Computed values

Rh$_{3}$V (0001) (P6$_{3}$/mmc) (6.4 Å thick film) was studied in PET-OMat-S (machine-learned potential), where its surface energy per unit area equals 2.17 J m-2.
Within r2SCAN, B$_{2}$Ba$_{2}$MgS$_{6}$ (100) (C2/m) (5.0 Å thick film) is found to have a surface energy per unit area of 0.51 J m-2.
CoRuSi$_{2}$Ti$_{2}$ (100) (Pmn2$_{1}$) (5.7 Å thick film) was studied in PBEsol, where its surface energy per unit area equals 2.61 J m-2.
ordered Ga$_{0.4}$Al$_{0.6}$N (001) (C2/m) (9.2 Å thick film) was studied in HSEsol (remark: doubtful: it includes the strain energy of another functional's geometry), where its surface energy per unit area equals 2.27 J m-2.
Within HSE12s, the (110) surface of VAgAl2 (P4/mmm) (7.8 Å film) (remark: doubtful: it includes the strain energy of another functional's geometry) is found to have a surface energy per unit area of 1.59 J m-2.
Within PBEsol, At$_{2}$Cs$_{2}$ORb$_{2}$ (100) (I4/mmm) (5.7 Å thick film) is found to have a surface energy per unit area of 0.14 J m-2.
Mo$_{3}$Nb$_{2}$Ta (010) (Cmmm) (9.2 Å thick film) was studied in HSE06 (remark: doubtful: it includes the strain energy of another functional's geometry), where its surface energy per unit area equals 2.69 J m-2.
Within rev-vdW-DF2, NiP$_{3}$W$_{2}$ (100) (C2/m) (18.2 Å thick film) (remark: doubtful: it includes the strain energy of another functional's geometry) is found to have a surface energy per unit area of 2.16 J m-2.
Within MACE-MPA-0 (machine-learned potential), the (11-20) surface of Cu6InSn (P-6m2) (10.9 Å film) is found to have a surface energy per unit area of 0.90 J m-2.
Within HISS, GaPt$_{4}$Zn$_{3}$ (100) (I4/mmm) (10.0 Å thick film) (remark: doubtful: it includes the strain energy of another functional's geometry) is found to have a surface energy per unit area of 1.78 J m-2.
Within HISS, Ru$_{5}$TaTi$_{4}$ (101) (P4/mmm) (12.0 Å thick film) (remark: doubtful: it includes the strain energy of another functional's geometry) is found to have a surface energy per unit area of 3.34 J m-2.
The (100) surface of gamma-TeO2 (P212121) (8.6 Å film) was studied in r2SCAN, where its surface energy per unit area equals 0.55 J m-2.
Within r2SCAN, Al$_{6}$La$_{2}$PtSi$_{4}$ (10$\bar{1}$1) (R$\bar{3}$m) (10.8 Å thick film) is found to have a surface energy per unit area of 1.22 J m-2.
Within HSE06, a (100)-oriented surface of SrZnO$_{2}$ (strontium zinc oxide) (Pnma) (14.5 Å thick film) (remark: doubtful: the cells may differ in a second way, such as a distortion that only some of them made, so their differences needn't come from the stated change) is found to have a surface energy per unit area of 1.13 J m-2.
Within AM05, AsHfRh (001) (Pnma) (11.3 Å thick film) (remark: doubtful: it includes the strain energy of another functional's geometry) is found to have a surface energy per unit area of 2.35 J m-2.
Within PBEsol, AgLa$_{2}$Si$_{2}$ (010) (C2/m) (6.6 Å thick film) is found to have a surface energy per unit area of 1.31 J m-2.
The (001) surface of Mg2Pd2Ga3 (C2/m) (12.4 Å film) was studied in r2SCAN+SOC, where its surface energy per unit area equals 1.32 J m-2.
MgSSeZn (10$\bar{1}$0) (P6$_{3}$mc) (10.4 Å thick film) was studied in HSE06, where its surface energy per unit area equals 0.55 J m-2.
Within MACE-MPA-0 (machine-learned potential), Al$_{5}$Co$_{2}$Ni$_{2}$Rh (110) (P4/mmm) (4.0 Å thick film) is found to have a surface energy per unit area of 1.89 J m-2.
Within r2SCAN+SOC, Al$_{2}$InZn$_{2}$ (100) (I4/mmm) (7.9 Å thick film) is found to have a surface energy per unit area of 0.90 J m-2.
The (110) surface of Rb2Pt3S4 (Fmmm) (8.3 Å film) was studied in HISS+SOC (remark: doubtful: it includes the strain energy of another functional's geometry), where its surface energy per unit area equals 1.10 J m-2.
MoW$_{5}$ (100) (C2/m) (14.2 Å thick film) was studied in r2SCAN, where its surface energy per unit area equals 4.34 J m-2.
Ag$_{2}$SeSiTe$_{2}$ (010) (Cmc2$_{1}$) (7.4 Å thick film) was studied in PBEsol, where its surface energy per unit area equals 0.15 J m-2.
Fe$_{3}$Ni$_{4}$ (110) (Immm) (10.1 Å thick film) was studied in r2SCAN, where its surface energy per unit area equals 2.22 J m-2.